When Mo2NbRu2Cu (P4mm) is calculated with PET-OMat-S (machine-learned potential), the lowest ω_opt(Γ) (< 0 if imaginary) is 86.79 cm-1. We ran PBEsol on monoclinic Au4MnCu (P2/m) and found that its mean atomic volume is 15.6 Å^3/atom.